crystal, system, functional, remark, result
bare Co(0001), "reaction [C5H14NSi]* + MoO2Cl2 → Cl* + [C5H14NSi]MoO2Cl* at a full inhibitor layer of (dimethylamino)trimethylsilane (bound by SiMe3(NMe2) → SiC5H14N* + ½ H2; 2.0 per nm²), 1.47 nm² cell, gas at 10 Pa", transition-state theory on rev-vdW-DF2//r2SCAN+rVV10, not checked against measurements; an upper limit; with estimated vibrations, log10 of the reaction probability at 400 °C 0.0
solid Al2(tmeda)(Me)6, "molecular crystal, space group P21/c, 2 formula units per primitive cell", r2SCAN-D4//rev-vdW-DF2, the same calculation in rev-vdW-DF2 missed its lab check on differences between like compounds, static-lattice sublimation energy 127.1 kJ/mol; sublimation enthalpy ΔH_sub at 298 K 121.4 kJ/mol; ΔE_disp (D4 part of the static sublimation energy) 66.8 kJ/mol